First-principles data

crystal & symmetry & system & theory & result & experiment \\
\hline
Ge3 S1 Sn3 Te5 & Cm & - & AM05 & calculated smallest valence-to-conduction band gap at the same k-point 0.232 eV & - \\
Cd3Hg2S3Te2 & I-4m2 & - & r2SCAN & calculated smallest valence-to-conduction band gap at the same k-point 0.251 eV & - \\
Cl1 O4 Rb1 & P4$_2$/nmc & same cell size and shape as CsO$_4$Cl & PBE0@PBE & calculated smallest valence-to-conduction band gap at the same k-point 8.049 eV & - \\
C$_3$H$_9$ClSn & P2$_1$/m & - & mBJ & calculated smallest valence-to-conduction band gap at the same k-point 6.608 eV & - \\
C2H6Br2SSe & P21/c & - & r²SCAN+D3(BJ) & calculated smallest valence-to-conduction band gap at the same k-point 2.536 eV & - \\
Cs2 S4 U1 & I4/mmm & - & PBEsol & calculated smallest valence-to-conduction band gap at the same k-point 0.626 eV & - \\
RbLi3S2 & C2/m & +2.25% biaxial strain in the (100) plane & HSE06 & calculated smallest valence-to-conduction band gap at the same k-point 4.075 eV; elastic strain energy 2.743 meV per atom; mean in-plane stress σ$_∥$ (positive = tensile) 1.005 GPa & - \\
KAsH4 & C2 & on the lattice of RbAsH4 & HSE06 & calculated smallest valence-to-conduction band gap at the same k-point 3.238 eV & - \\
Cu2CdTiTe4 & I-42m & - & HSE06 & calculated smallest valence-to-conduction band gap at the same k-point 1.355 eV & - \\
FeAsP & P2/m & - & B1WC & calculated smallest valence-to-conduction band gap at the same k-point 1.641 eV & - \\
Hg2PbTe3 & Cmc21 & - & OFR2 & calculated smallest valence-to-conduction band gap at the same k-point 1.223 eV & - \\
SrCu2O2 & I41/amd & - & rSCAN & calculated smallest valence-to-conduction band gap at the same k-point 2.123 eV & band gap = 3.3 eV (tetragonal, direct) \\
LiYTi2O6 & R3 & - & LDA & calculated smallest valence-to-conduction band gap at the same k-point 3.229 eV & - \\
Cs1 F6 K1 Te1 & P312 & - & PBEsol+D3(BJ) & calculated smallest valence-to-conduction band gap at the same k-point 4.201 eV & - \\
ordered Hg$_{0.6}$Zn$_{0.4}$S & Cm & - & PBEsol & calculated smallest valence-to-conduction band gap at the same k-point 0.237 eV & - \\
C$_7$H$_9$N & C2/c & - & B1WC & calculated smallest valence-to-conduction band gap at the same k-point 5.139 eV & - \\